We ran r²SCAN on AmSiBO5 (#144) and found that its density of states effective mass for electrons is 19 m_e, its conduction band effective density of states N_c at 300 K is 2e+21 per cm³, its splitting between the lowest CB and the next like-spin CB is 0.00 eV, its spin splitting between the conduction band edges is 2.32 eV, its hole DOS effective mass is 19 m_e and its effective density of states for holes at T = 300 K is 2e+21 per cm³.
We ran r2SCAN+rVV10 on CsTlNbBr6 (C2/c) and found that its density of states effective mass for electrons is 6.4 m_e, its conduction band effective density of states N_c at 300 K is 4e+20 per cm³, its splitting between the lowest CB and the next like-spin CB is 0.00 eV, its spin splitting between the conduction band edges is 0.47 eV, its hole effective mass m_h* is 3.9 m_e and its hole DOS effective mass is 2.6 m_e.
When PaRb2I4Br2 (#12) is calculated with r2SCAN+rVV10, the density of states effective mass for electrons is 13 m_e, the conduction band effective density of states N_c at 300 K is 1.2e+21 per cm³, the splitting between the lowest CB and the next like-spin CB is 0.01 eV, the hole DOS effective mass is 21 m_e, the effective density of states for holes at T = 300 K is 2.5e+21 per cm³ and the spacing between the uppermost valence band and the next one of like spin is 1.59 eV.
When Rb2LiCmI6 (#225) is calculated with r2SCAN+rVV10, the density of states effective mass for electrons is 19 m_e, the conduction band effective density of states N_c at 300 K is 2e+21 per cm³, the splitting between the lowest CB and the next like-spin CB is 0.09 eV, the hole effective mass m_h* is 1.2 m_e, the hole DOS effective mass is 5.0 m_e and the effective density of states for holes at T = 300 K is 2.8e+20 per cm³.
When NH4VO2(HPO4) (Pca21) is calculated with r2SCAN+rVV10, the density of states effective mass for electrons is 14 m_e, the conduction band effective density of states N_c at 300 K is 1.3e+21 per cm³, the energy separation to the next conduction band is 0.00 eV, the hole effective mass m_h* is 5.5 m_e, the hole DOS effective mass is 6.2 m_e and the effective density of states for holes at T = 300 K is 3.9e+20 per cm³.
We ran r²SCAN on NaBe4SbO7 (P63mc) and found that its density of states effective mass for electrons is 0.64 m_e, its conduction band effective density of states N_c at 300 K is 1.3e+19 per cm³, its energy separation to the next conduction band is 0.06 eV, its hole effective mass m_h* is 4.8 m_e, its hole DOS effective mass is 7.1 m_e and its effective density of states for holes at T = 300 K is 4.8e+20 per cm³.
When Al2NiO4 (#8) is calculated with r2SCAN+U, the density of states effective mass for electrons is 6.9 m_e, the conduction band effective density of states N_c at 300 K is 4.5e+20 per cm³, the splitting between the lowest CB and the next like-spin CB is 0.07 eV, the hole DOS effective mass is 13 m_e, the effective density of states for holes at T = 300 K is 1.1e+21 per cm³ and the spacing between the uppermost valence band and the next one of like spin is 0.21 eV.
We ran r2SCAN+rVV10 on Sr3Se2S (#164) and found that its density of states effective mass for electrons is 0.99 m_e, its conduction band effective density of states N_c at 300 K is 2.5e+19 per cm³, its energy separation to the next conduction band is 1.61 eV, its hole effective mass m_h* is 0.88 m_e, its hole DOS effective mass is 1.4 m_e and its effective density of states for holes at T = 300 K is 4.2e+19 per cm³.
When Ag2GaCrF8 (Cmmm) is calculated with r2SCAN+U, the density of states effective mass for electrons is 0.44 m_e, the conduction band effective density of states N_c at 300 K is 7.3e+18 per cm³, the splitting between the lowest CB and the next like-spin CB is 0.38 eV, the spin splitting between the conduction band edges is 0.04 eV, the hole effective mass m_h* is 4.8 m_e and the hole DOS effective mass is 6.2 m_e.
We ran r2SCAN+rVV10 on C32H26N2O4 (#2) and found that its density of states effective mass for electrons is 2.1 m_e, its conduction band effective density of states N_c at 300 K is 7.6e+19 per cm³, its energy separation to the next conduction band is 1.37 eV, its hole effective mass m_h* is 2.9 m_e, its hole DOS effective mass is 5.2 m_e and its effective density of states for holes at T = 300 K is 2.9e+20 per cm³.
We ran r2SCAN+U on GaMnTeO6 (#15) and found that its density of states effective mass for electrons is 1.6 m_e, its conduction band effective density of states N_c at 300 K is 5e+19 per cm³, its splitting between the lowest CB and the next like-spin CB is 0.52 eV, its spin splitting between the conduction band edges is 1.91 eV, its hole effective mass m_h* is 1.7 m_e and its hole DOS effective mass is 1.4 m_e.
We ran r²SCAN on Nd2(CN2)3 (C2/m) and found that its density of states effective mass for electrons is 2.1 m_e, its conduction band effective density of states N_c at 300 K is 7.8e+19 per cm³, its energy separation to the next conduction band is 1.09 eV, its hole effective mass m_h* is 2.1 m_e, its hole DOS effective mass is 4.1 m_e and its effective density of states for holes at T = 300 K is 2.1e+20 per cm³.